Calculated properties

At the PBEsol level, RuCu8 [C2/m] shows a D(E) averaged from about 0.4 eV below to about 0.4 eV above EF of 0.716 states/eV per atom.
At the SOGGA level, oxygen on the fluorine site (OF) in AgTeF₆ [P3̄1c, no. 163] (1 of 24 replaced) shows a D(E) averaged from about 0.4 eV below to about 0.4 eV above EF of 0.162 states/eV per atom.
According to r2SCAN, a neutral vacancy on the palladium sublattice (VPd) in Ag₃Pd [P6₃/mmc, no. 194] (24-site supercell) has a D(E) averaged from about 0.4 eV below to about 0.4 eV above EF of 0.263 states/eV per atom.
At the r2SCAN level, Zr3Rh2PdAlIn2 [Amm2] shows a D(E) averaged from about 0.4 eV below to about 0.4 eV above EF of 0.468 states/eV per atom and a ΔE_mix vs. P6̄2m Zr₃Rh₂PdAl₃ and P6̄2m Zr₃Rh₂PdIn₃ of -9.559 meV atom⁻¹.